When hexagonal CdSe (+1.5% [11-20]/[1-100] shear strain) is calculated with PET-OMat-S (machine-learned potential), the energy difference ΔE with respect to the unstrained lattice is 0.310 meV/atom and the shear stress τ is 0.224 GPa.
We ran PET-OMat-S (machine-learned potential) on ordered Sn0.25Ge0.75Se (C2/m) ((001)-plane biaxial strain: +0.5%) and found that its energy difference ΔE with respect to the unstrained lattice is 0.351 meV/atom and its mean biaxial stress (tension positive) is 0.459 GPa.
When a two-dimensional structure of MoReS4 (under an in-plane biaxial strain of -2.4%) is calculated with MACE-MPA-0 (machine-learned potential), the energy difference ΔE with respect to the unstrained lattice is 22.65 meV/atom and the mean in-plane stress (σ_xx + σ_yy)/2 (negative in compression) is -5.168 N/m.
We ran PET-MAD-S 1.6 (machine-learned potential) on AlCuNb2 (Pmmm) ((001)-plane biaxial strain: +1%) and found that its energy difference ΔE with respect to the unstrained lattice is 2.698 meV/atom and its mean biaxial stress (tension positive) is 2.607 GPa.